Computed values

Calculations on Ruddlesden-Popper Sr2TiO4 with 2 La_Sr + 2 Al_Ti in a supercell of 4 formula units (lowest arrangement found, stress-free, space group Pmma) with r2SCAN+rVV10 (remark: not checked against measurements) yield an average Ti bond length of 1.951 Å, a minimum Ti bond distance d_min of 1.935 Å, a Ti-site ECoN of 5.9, a largest Ti displacement magnitude u_max from ideal positions of 0.04 Å and a largest O displacement magnitude u_max from ideal positions of 0.21 Å.
With r2SCAN+rVV10, we obtain for a rearranged form of hydroxylated hexagonal La2O3(0001), with OH, after replacing 2.5 OH per nm² by F (1.20 nm² cell) (remark: from a provisional projection) a baseline mean ICOHP per surviving La–O back bond, prior to modification, surface La that goes on to bond 1 added F of -2.89 eV and a back-bond strength as mean ICOHP after modification, intact La–O bonds of surface La bonded to 1 added F of -3.04 eV.
With HSE06-D3//r2SCAN+rVV10, we obtain for AlMe2Cl adsorbed on chlorinated α-Al2O3(0001), with 5.1 terminal Cl and 5.1 bridging OH per nm² (coverage 0.73 × 10¹⁴ cm⁻², molecular state) (remark: not checked against measurements; counts from the monomer, though the vapour can be largely dimers) an energy of adsorption, negative when adsorption is favorable of -0.91 eV.
Calculations on pseudomorphic Fe on Ru(0001) (2 monolayers) with r2SCAN+rVV10 yield a surface work function of 4.55 eV, a minimum first-layer–substrate Ru distance of 2.58 Å, a net Bader charge per atom of the first layer of 0.20 e, an absolute Hirshfeld spin moment per atom of the top layer of 3.02 μ_B and an Ed − EF of the surface layer of -1.36 eV.
Calculations on PdTlY (P-62m) (r2SCAN lattice parameters and atomic positions) with LAK yield a vF (Fermi-surface average) of 5.09 ×10⁵ m/s.
With transition-state theory on optB88-vdW//r2SCAN+rVV10, we obtain for the reaction [C6H6N]* + Mo(PhEt)2 → [C6H6N]Mo(PhEt)* + PhEt (Mo(PhEt)2 = bis(ethylbenzene)molybdenum) at a full inhibitor layer of aniline (bound by aniline → C6H6N* + ½ H2; 4.5 per nm²) on TiN(100) (clean surface) (10 Pa gas pressure, 1.78 nm² cell) (remark: not checked against measurements; a structure isn't fully relaxed; from a constrained structure, not a true saddle; the final products' energy is unknown; with estimated vibrations) a common logarithm of the net per-site reaction rate in s⁻¹ at 150 °C, competition from other reactions ignored of -64.9, a common logarithm of the net per-site reaction rate in s⁻¹ at 250 °C, competition from other reactions ignored of -52.9 and a common logarithm of the net per-site reaction rate in s⁻¹ at 350 °C, competition from other reactions ignored of -44.6.
Calculations on an O vacancy with added N near the interface of amorphous HfO2 on amorphous In3GaZn2O8 (0.0 Å into the amorphous HfO2 from interface 2) with HISS (remark: one site in one model; not checked against measurements) yield a binding energy of N relative to a free N atom (positive if bound), charge state 0 before and after binding of 4.03 eV.
Calculations on the gas-phase ion-pair formation e⁻ + MoO2EtCl → MoO2Et⁺ + Cl⁻ + e⁻ with PBE0-D3(BJ)//ωB97X-D3(BJ) (remark: not checked against measurements) yield a 0 K thermochemical limit for the reaction of 8.99 eV.
With PBEsol, we obtain for Zr on Mo's site at the ⟨100⟩ edge dislocation in Mo (Im-3m) (Burgers vector ⟨100⟩, line along ⟨011⟩, glide plane (011), one defect per 8.9 Å of line) a nearest-neighbor distance of Zr in the bulk of 2.76 Å and a net charge on the zirconium atom from Löwdin population analysis, in the bulk of -0.11 e.
With scalar-relativistic ωB97M-V, we obtain for a single gas-phase pair of neutral Au and Bi atoms (state: lowest found, energy reference: free atoms) (remark: not checked against measurements) a pair potential V(r) at r = 0.45 Å of 8436.3 eV, a pair potential V(r) at r = 0.5 Å of 5897.3 eV, a pair potential V(r) at r = 0.6 Å of 3139.2 eV, a pair potential V(r) at r = 0.7 Å of 1794.1 eV, a pair potential V(r) at r = 0.8 Å of 1064.6 eV and a pair potential V(r) at r = 0.9 Å of 653.0 eV.
Calculations on the gas-phase reaction e + SeH(NCO) → Se(NCO) + H⁺ + 2e with CCSD(T)//ωB97X-D3(BJ) (remark: not checked against measurements) yield a 0 K thermochemical limit for the reaction of 16.61 eV.
With rev-vdW-DF2, we obtain for NH/Ti5Si3(0001), Si/Ti-terminated surface (surface cell area 1.44 nm²) an average Bader charge per adsorbate at a coverage of 10.4 nm⁻² of -1.32 e.
Calculations on the reaction InCl3(PMe3)2* + 3 H* (on O) → In vacancy holding 3 H + InCl3(PMe3)2(g) at a top In atom (originally bonded to 5 O) on pristine bixbyite In2O3(111) surface (1.78 nm² surface cell) with RPBE//r2SCAN+rVV10 (remark: not checked against measurements; a state may be metastable) yield an energy required for desorption of the etch product of -0.31 eV.
With rev-vdW-DF2//r2SCAN+rVV10, we obtain for the reaction HfCp(NMe2)3 → C11H22HfN3* + H* (by C-H scission; HfCp(NMe2)3 = (cyclopentadienyl)tris(dimethylamido)hafnium) at a full inhibitor layer of pyridine (bound by pyridine → C5H4N* + ½ H2; 4.7 per nm²) on clean Cu(111) surface (1.48 nm² supercell) (remark: not checked against measurements; a product has no bond to the surface, and might desorb; the inhibitors move aside, over an unknown barrier) a reaction energy with the products still adsorbed, referenced to the separated reactants of 0.97 eV.
With ωB97M-V/SMD//B3LYP-D4, we obtain for the aqueous-phase hydrolysis of the Ge-Te linkage by water in the GeH2(OH)-TeGeH3 cluster representing GeTe (3 additional explicit water molecules, pure water, direct pathway without an adduct) (remark: this method missed its lab check) a gas-phase electronic component of the free-energy barrier at 25 °C of 41.2 kJ/mol, an implicit solvation contribution to the free energy barrier at 25 °C of -20.4 kJ/mol, a zero-point energy contribution to the Gibbs free energy of activation at 25 °C of 1.1 kJ/mol, a thermal enthalpy contribution to ΔG‡ at 25 °C of -1.7 kJ/mol and an entropy term (-TΔS) of the free energy barrier at 25 °C of 47.5 kJ/mol.
With r2SCAN molecular dynamics, we obtain for one impact of a neutral 50 eV Ar atom on Cl-terminated Si(100)-(2×1) (one Cl per dimer atom) (incident along the normal, aimed at a point 0.1 Å from the highest atom, which is Cl, on a line that passes 0.10 Å from Cl 1.9 Å above the top and 0.67 Å from Si at the top, slab at 0 K) (remark: not checked against measurements; one trajectory, not a mean) a number of the slab's bonds left broken (between the atoms that remain, after relaxing) of 8 and a number of new bonds in the slab (between the atoms that remain, after relaxing) of 9.
With ωB97M-V//ωB97X-D3(BJ), we obtain for the electron-attachment-induced fragmentation of vapor-phase VO(NH2)3 into V(NH2)3⁻ and neutral O (remark: not checked against measurements; unsure, as CCSD(T) disagrees) a 0 K thermochemical limit for the reaction of 5.39 eV.
Calculations on an O atom (neighbours Ga at 1.88 Å (which has 3 O), Ga at 1.92 Å (5 O), Zn at 1.99 Å (4 O); 1.79 Å from the defect) at an O vacancy holding one H (charge -1; as H on metal; the missing O was bonded to 2 Ga and 2 Zn; nearest metals Ga at 1.3 Å, Zn at 1.8 Å, Zn at 2.1 Å, Zn at 3.2 Å and Zn at 3.4 Å) in a-GaZnO (Ga:Zn = 1:1) with r2SCAN (remark: such values missed their lab check; a learned potential made the glass; metals trap two of the electrons, and in HSE06 such forms are almost never as stable as charge +1; the sign means little, as η is near 1) yield a ¹⁷O quadrupole coupling constant (C_Q) of 4.29 MHz and an electric field gradient asymmetry parameter of 0.92.
Calculations on the gas-phase dissociation AlCl(SH)⁺ → AlCl⁺ + SH with ωB97M-V//ωB97X-D3(BJ) (remark: not checked against measurements) yield a dissociation energy (T = 0 K) of 3.76 eV.
With transition-state theory on HSE06-D3(BJ)//r2SCAN+rVV10, we obtain for the reaction CoCp(CO)2 → CoC7H5O2* (in which the surface's Si-N bond parts; CoCp(CO)2 = dicarbonyl(cyclopentadienyl)cobalt) on a-Si3N4 with 4.3 NH2/nm² and 4.3 NH/nm² (10 Pa gas pressure, 1.16 nm² cell) (remark: r2SCAN+rVV10 missed its lab check on sticking probabilities; its edge-sharing tetrahedra may be unusually reactive; one patch of a glass that a learned potential made; the product can fall back, so it assumes a further step that takes 1 s; the slab has a lower form; with estimated vibrations) a common logarithm of the net per-site reaction rate in s⁻¹ at 150 °C, competition from other reactions ignored of -12.6, a common logarithm of the net per-site reaction rate in s⁻¹ at 250 °C, competition from other reactions ignored of -10.6, a common logarithm of the net per-site reaction rate in s⁻¹ at 350 °C, competition from other reactions ignored of -9.5 and a common logarithm of the net per-site reaction rate in s⁻¹ at 450 °C, competition from other reactions ignored of -9.9.
Calculations on gaseous HfF(NMe2)2 (name: bis(dimethylamido)fluorohafnium) with binary-encounter-Bethe (BEB) theory on Hartree-Fock orbitals with an ωB97M-V threshold (remark: not checked against measurements; Hartree-Fock's electronic state may differ from DFT's) yield a peak electron-impact TICS of 20.4 Å² and an electron energy at which the ionization cross section peaks of 78 eV.
Calculations on one K atom on a free-standing 1H-MoS2 sheet missing one complete MoS_6 trigonal prism with RPBE on r2SCAN+rVV10 geometries (remark: the same calculation in r2SCAN+rVV10 missed its lab check; the empty opening is metastable) yield an E_sheet + E_free atom − E_sheet+atom at the most stable site of 2.91 eV, a transition-state energy relative to the isolated atom, for passage through the sheet of -1.17 eV, an energy at the most stable site relative to an adatom on the pristine sheet of -1.69 eV and an energy relative to an adatom on the pristine sheet at the transition state for passing through of 0.05 eV.
With harmonic transition-state theory on rev-vdW-DF2, we obtain for the reaction Ru(dmbd)* → Ru(CH3C(CH)C(CH2)CH3)* + H* on Ru(0001) (dmbd: 2,3-dimethylbutadiene) (remark: this method missed its lab check on barriers) a base-10 logarithm of the forward reaction rate constant in s⁻¹ at 200 °C of 9.9, a base-10 logarithm of the forward reaction rate constant in s⁻¹ at 300 °C of 10.3, a base-10 logarithm of the forward reaction rate constant in s⁻¹ at 400 °C of 10.5 and a log10(k_rev/s⁻¹) at 300 °C, per site at unit coverages of 8.0.
Calculations on an O atom (bonded to 4 Zn; 3.04 Å from the defect) at interstitial H (charge +1; as a hydroxyl; nearest metals Zn at 2.3 Å, Zn at 2.4 Å, Zn at 2.5 Å, Zn at 2.7 Å and Zn at 2.7 Å) in amorphous Ga-Zn oxide (Ga:Zn = 1:5) with LAK on r2SCAN geometries (remark: such values missed their lab check; a learned potential made the glass; includes a lasting rearrangement of the glass; the sign means little, as η is near 1) yield a ¹⁷O quadrupole coupling constant (C_Q) of -2.12 MHz.